| compound | space group | theory | result |
|---|---|---|---|
| SrClF | #109 | HSE06 | calculated minimum direct band gap 6.72 eV |
| K2HgPdF6 | #14 | r2SCAN | calculated minimum direct band gap 1.50 eV |
| HBO2 | #19 | HSE06 | calculated minimum direct band gap 8.82 eV |
| La2NCl3 | #72 | HSE06 | calculated minimum direct band gap 4.61 eV; calculated density 4.45 g/cm3; energy relative to competing phases -93 meV per atom |
| NaLiBa2F6 | #127 | HSE06 | calculated minimum direct band gap 8.55 eV |
| KLaCo2O5 | #123 | r2SCAN+U+rVV10 | calculated minimum direct band gap 0.95 eV |
| Be2MnI6 | #72 | r2SCAN+U | calculated minimum direct band gap 3.70 eV |
| CsLiSn2S5 | #1 | HSE06 | calculated minimum direct band gap 2.49 eV |
| Pb2GaCl7 | #31 | HSE06 | calculated minimum direct band gap 4.89 eV |
| Cs3Co2Fe3O10 | #5 | r2SCAN+U | calculated minimum direct band gap 1.74 eV |
| BaV(BO3)2 | #148 | r2SCAN+U | calculated minimum direct band gap 1.23 eV |
| RbCdAs | #187 | HSEsol | calculated minimum direct band gap 0.43 eV; calculated density 4.78 g/cm3; energy relative to competing phases 39 meV per atom |